transition-state theory on r2SCAN+rVV10 predicts that (1,3-cyclohexadiene)(p-cymene)ruthenium adsorbed on a full inhibitor layer of acetic acid (bound by AcOH + OH* → C2H3O2* + H2O; 3.4 per nm²) on amorphous SiO2 with 4.1 OH per nm² (1.45 nm² cell, gas at 10 Pa) (remark: not checked against measurements; one patch of a glass that a learned potential made; the slab has a lower form; with estimated vibrations) has a log₁₀ of the equilibrium fractional surface coverage of the undissociated molecule at 250 °C, reactions excluded of -7.5.
transition-state theory on r2SCAN+rVV10 gives HfI4 adsorbed on a full inhibitor layer of butanethiol (bound by BuSH → C4H9* + S* + ½ H2; 2.7 per nm²) on bare (110) face of tungsten (1.48 nm² periodic slab, gas held at 10 Pa) (remark: not checked against measurements; with estimated vibrations) a log₁₀ of the equilibrium fractional surface coverage of the undissociated molecule at 250 °C, reactions excluded of -8.2.
transition-state theory on optB88-vdW//r2SCAN+rVV10 predicts that tetrakis(tert-butoxo)hafnium adsorbed on a full inhibitor layer of bis(dimethylamino)dimethylsilane (bound by SiMe2(NMe2)2 + H* → SiC4H12N* + C2H7N; 1.7 per nm²), less one molecule per cell, on amorphous HfO2 with 6.7×10¹⁴ OH/cm² (1.19 nm² periodic slab, gas held at 10 Pa) (remark: not checked against measurements; crowded by its periodic images; one patch of a glass that a learned potential made; with estimated vibrations) has a log₁₀ of the equilibrium fractional surface coverage of the undissociated molecule at 250 °C, reactions excluded of -0.4.
transition-state theory on rev-vdW-DF2//r2SCAN+rVV10 gives tetrakis(dimethylamido)zirconium adsorbed on a full inhibitor layer of bis(dimethylamino)dimethylsilane (bound by SiMe2(NMe2)2 → SiC4H12N* + C2H6N*; 1.1 per nm²), less one molecule per cell, on clean TiN(100) (1.78 nm² periodic slab, gas held at 10 Pa) (remark: not checked against measurements; its electronic state is in doubt; with estimated vibrations) a log₁₀ of the equilibrium fractional surface coverage of the undissociated molecule at 250 °C, reactions excluded of 0.0.
transition-state theory on rev-vdW-DF2//r2SCAN+rVV10 predicts that HfCl4 adsorbed on a full inhibitor layer of butanethiol (bound by BuSH + OH* → C4H9S* + H2O; 2.7 per nm²) on amorphous TiO2 with 4.1 OH per nm² (1.46 nm² cell, gas at 10 Pa) (remark: not checked against measurements; one patch of a glass that a learned potential made; with estimated vibrations) has a log₁₀ of the equilibrium fractional surface coverage of the undissociated molecule at 250 °C, reactions excluded of 0.0.
transition-state theory on r2SCAN+rVV10 gives bis(acetylacetonato)dioxomolybdenum adsorbed on a full inhibitor layer of aniline (bound by aniline → C6H6N* + ½ H2; 2.6 per nm²) on bare (110) face of molybdenum (1.54 nm² periodic slab, gas held at 10 Pa) (remark: not checked against measurements; with estimated vibrations) a log₁₀ of the equilibrium fractional surface coverage of the undissociated molecule at 250 °C, reactions excluded of -4.2.
transition-state theory on rev-vdW-DF2//r2SCAN+rVV10 predicts that isopropoxodimethylaluminium adsorbed on a full inhibitor layer of (dimethylamino)trimethylsilane (bound by SiMe3(NMe2) + H* → SiC3H9* + C2H7N; 2.7 per nm²), less one molecule per cell, on amorphous Al2O3 with 7.2 OH per nm² (1.11 nm² cell, gas at 10 Pa) (remark: not checked against measurements; one patch of a glass that a learned potential made; the slab has a lower form; with estimated vibrations) has a log₁₀ of the equilibrium fractional surface coverage of the undissociated molecule at 250 °C, reactions excluded of 0.0.
transition-state theory on optB88-vdW//r2SCAN+rVV10 predicts that butyltrihydroxysilane adsorbed on amorphous Si3N4, surface groups: 4.3 NH2/nm² + 4.3 NH/nm² (1.16 nm² periodic slab, gas held at 10 Pa) (remark: not checked against measurements; one patch of a glass that a learned potential made; the slab has a lower form) has a log₁₀ of the equilibrium fractional surface coverage of the undissociated molecule at 250 °C, reactions excluded of -2.0.
transition-state theory on r2SCAN+rVV10 gives tetrakis(dimethylamido)hafnium adsorbed on a full inhibitor layer of benzotriazole (bound by benzotriazole → C6H4N3* + ½ H2; 4.7 per nm²) on bare (111) face of copper (1.48 nm² periodic slab, gas held at 10 Pa) (remark: not checked against measurements; with estimated vibrations) a log₁₀ of the equilibrium fractional surface coverage of the undissociated molecule at 250 °C, reactions excluded of -9.4.
transition-state theory on rev-vdW-DF2//r2SCAN+rVV10 predicts that MoCl5 adsorbed on a full inhibitor layer of acetic acid (bound by AcOH → C2H3O2* + ½ H2; 7.2 per nm²) on bare (111) face of platinum (1.67 nm² periodic slab, gas held at 10 Pa) (remark: not checked against measurements; each molecule is taken to wait as the bound ion; the adsorbed precursor is ionized, so this holds only at about one per cell; with estimated vibrations) has a log₁₀ of the equilibrium fractional surface coverage of the undissociated molecule at 400 °C, reactions excluded of -5.1.
transition-state theory on rev-vdW-DF2//r2SCAN+rVV10 predicts that RuO4 adsorbed on a full inhibitor layer of acetylacetone (enol) (bound by Hacac → C5H7O2* + ½ H2; 2.5 per nm²) on bare (0001) face of ruthenium (1.57 nm² periodic slab, gas held at 10 Pa) (remark: not checked against measurements; its electronic state is in doubt; with estimated vibrations) has a log₁₀ of the equilibrium fractional surface coverage of the undissociated molecule at 250 °C, reactions excluded of -0.3.